1. cubic diamond (C), Ag_C defect, charge +2, spin 1/2, about C3v symmetry, nucleus: C with 4 C at 1.53 to 1.56 Å, 2.55 Å from the atom with the most spin, mean of 6 alike: r2SCAN on HSE06 geometries (remark: in a test radical the isotropic part was over 25% off the all-electron value) isotropic HFCC for ¹³C 6.59 MHz, axial component b of the carbon-13 hyperfine tensor (A∥ = a + 2b) 1.38 MHz
2. 4H-SiC in P63mc, Mg on Si's site next to interstitial F, 4H polytype, charge +1, spin 1, on the quasi-cubic site of Si, about Cs symmetry, nucleus: C with 3 Si at 1.83 to 1.85 Å and 1 Mg at 2.03 Å, 3.59 Å from the atom with the most spin: HSE06 isotropic HFCC for ¹³C 10.2 MHz, axial component b of the carbon-13 hyperfine tensor (A∥ = a + 2b) 10.3 MHz, net unpaired spin inside the atomic Voronoi polyhedron 0.210 electrons, local s-channel spin population (PAW-sphere projection) 0.007 electrons, net p-electron spin within the atom's projector augmented-wave sphere 0.119 electrons